DFT results

(001)-oriented YCu<sub>4</sub>P<sub>2</sub> surface in P4<sub>2</sub>/mnm, 5.6 Å thick film; DFT-r2SCAN; density of states within about 0.2 eV of the Fermi level 0.298 states/eV per atom